{"compound": "Ba5Cu2Cr2O7Te2", "space_group": "I4/mmm", "method": "DFT-HSE06", "calculated bandgap [eV]": 1.04}
{"compound": "BCd11LiO24Zn11", "space_group": "P1", "method": "B3LYP", "calculated bandgap [eV]": 2.08}
{"compound": "DyK3O6Sc2", "space_group": "P6_3/mcm", "method": "DFT-HSE06", "remark": "4f levels left out", "calculated bandgap [eV]": 5.50}
{"compound": "OZn", "space_group": "Immm", "lab value": "OZn (P63mc): band gap = 3.37 eV (300 K)", "method": "DD-r2SCANH with spin-orbit coupling", "calculated bandgap [eV]": 2.91}
{"compound": "AlAu", "space_group": "P2_1/m", "lab value": "AlAu (monoclinic B31, P21/m): band gap = 0 eV (metallic, no gap)", "method": "DFT (LDA)", "calculated bandgap [eV]": 0.00}
{"compound": "B2CLa", "space_group": "Pmma", "method": "DFT-r2SCAN", "calculated bandgap [eV]": 0.00}
{"compound": "Al3Br6Sb", "space_group": "P2_1", "method": "DFT-HSE06", "calculated bandgap [eV]": 4.23}
{"compound": "BaBi3Na2O13Tc", "space_group": "P-3", "method": "DFT-HSE06", "calculated bandgap [eV]": 2.67}
{"compound": "Cd4InLi8SbSn2Te16", "space_group": "P-4", "method": "DFT-HSE06", "calculated bandgap [eV]": 0.96}
{"compound": "O7V3", "space_group": "I4/mmm", "method": "DFT-r2SCAN", "calculated bandgap [eV]": 0.00}
{"compound": "Al2AsScTe3", "space_group": "P3m1", "method": "r2SCAN+rVV10", "calculated bandgap [eV]": 0.60}
{"compound": "MgCdTe2", "space_group": "P-4m2", "method": "r2SCAN+rVV10", "calculated bandgap [eV]": 1.60}
{"compound": "HLi5O12W3", "space_group": "P-1", "method": "DFT-HSE06", "calculated bandgap [eV]": 6.06}
{"compound": "AsNi2Te2", "space_group": "P6_3/mmc", "method": "DFT-r2SCAN", "calculated bandgap [eV]": 0.00}
{"compound": "BO3Y", "space_group": "R-3c", "method": "DFT-PBEsol", "calculated bandgap [eV]": 5.17}
{"compound": "zinc blende CdSe", "space_group": "F-43m", "lab value": "band gap = 1.7 eV (sphalerite, 300 K, direct)", "method": "DFT-HSE06", "calculated bandgap [eV]": 1.49}
{"compound": "Al6Ba4O13", "space_group": "R32", "method": "DFT-HSE06", "calculated bandgap [eV]": 5.11}
{"compound": "MoO12Y6", "space_group": "R-3", "method": "DFT-HSE06", "calculated bandgap [eV]": 3.65}
{"compound": "IrO6Sr2Ta", "space_group": "P6_3/mmc", "method": "DFT-r2SCAN", "calculated bandgap [eV]": 2.09}
{"compound": "K2N2O5", "space_group": "Pmc2_1", "method": "DFT-r2SCAN", "calculated bandgap [eV]": 2.61}
{"compound": "SeO2", "space_group": "Pmc21", "method": "DD-RSH-CAM with spin-orbit coupling", "calculated bandgap [eV]": 6.70}
{"compound": "HgIn2SnS6", "space_group": "I41/amd", "method": "DFT-HSE06", "calculated bandgap [eV]": 1.84}
{"compound": "AuCu2Zn2", "space_group": "I4/mmm", "method": "DFT-r2SCAN", "calculated bandgap [eV]": 0.00}
{"compound": "CaCu2TiO4", "space_group": "P2/c", "method": "DFT-HSE06", "calculated bandgap [eV]": 2.80}
{"compound": "In4SSe5", "space_group": "I-4m2", "method": "DFT-HSE06", "calculated bandgap [eV]": 1.16}
{"compound": "Au4MoO5", "space_group": "I-4", "method": "r2SCAN+U", "calculated bandgap [eV]": 1.23}
{"compound": "AlMgP2Rb", "space_group": "P2/c", "method": "DFT-r2SCAN", "calculated bandgap [eV]": 1.95}
{"compound": "witherite (BaCO3)", "method": "DFT-HSE06", "calculated bandgap [eV]": 6.27}
{"compound": "Pb2MgSe3", "space_group": "P-3m1", "method": "r2SCAN+rVV10", "calculated bandgap [eV]": 0.63}
{"compound": "silica sodalite (O2Si)", "lab value": "O2Si (phase not stated): band gap = 9.0 eV (indirect)", "method": "DD-r2SCANH", "calculated bandgap [eV]": 10.88}
{"compound": "Ag2Ga2AlO5(OH)", "space_group": "P21/m", "method": "DFT-HSE06", "calculated bandgap [eV]": 2.89}
{"compound": "orthorhombic Mo3O12Sc2", "method": "DFT-HSE06", "calculated bandgap [eV]": 5.15}